Calculated properties

MoNiLi4O6 (C2) was studied in DFT-HSE06, where its computed band gap equals 2.98 eV.
Within DFT-r2SCAN, Ga2La2Ge (C2/m) is found to have an imaginary part of the dielectric constant due to interband transitions at 3 eV of 14 and an imaginary part of the dielectric constant due to interband transitions at 5 eV of 8.4.